DFT results

| crystal | symmetry | system | lab value | theory | E_vac − EF [eV] |
|---|---|---|---|---|---|
| Ti3B4C2 | R-3m, #166 | (10-17) facet | - | DFT (r2SCAN) | 4.59 |
| Tm3Rh2Ge2 | Pbcm, #57 | (210) facet | - | DFT (r2SCAN) | 3.58 |
| HfMo2 | Fd-3m | (311) surface | - | DFT (r2SCAN) | 3.94 |
| Mg3Pt5B | P-62m, #189 | (10-10) facet | - | DFT (r2SCAN) | 4.39 |
| Ta5B6 | Cmmm, #65 | (131) facet | - | DFT (r2SCAN) | 4.37 |
| Pd4Sb | R-3m, #166 | (02-21) facet | - | DFT (r2SCAN) | 4.82 |
| Mg2RhCuSb2 | I-42d, #122 | (102) facet | - | r²SCAN+rVV10 | 4.31 |
| L12 zirconium trialuminide | - | (111) facet | ZrAl3 (phase not stated): work function 3.31 eV (1400 K, approximate) | DFT (r2SCAN) | 4.39 |
| Ni3ZnN | Pm-3m | (110) surface, no spin | - | DFT-PBEsol | 4.84 |
| PaV2Si2C | P4/mmm | (103) surface | - | DFT (r2SCAN) | 3.52 |
| Zr8ZnAl5 | Cmmm, #65 | (100) facet | - | DFT (r2SCAN) | 4.27 |
| ScNi4Ge2 | P4_2/mnm, #136 | (201) facet, nonmagnetic calculation | - | DFT (r2SCAN) | 4.43 |
| Lu2NiSi6 | C2/m | (001) surface, no spin | - | DFT (r2SCAN) | 4.95 |
| DyRh2B2 | I4/mmm, #139 | (103) facet | - | DFT (r2SCAN) | 3.95 |
| VMn8Si2B9 | Cmcm, #63 | (010) facet | - | DFT (r2SCAN) | 4.26 |
| Fe2Al5 | P63/mmc | (10-10) surface | - | DFT (r2SCAN) | 4.32 |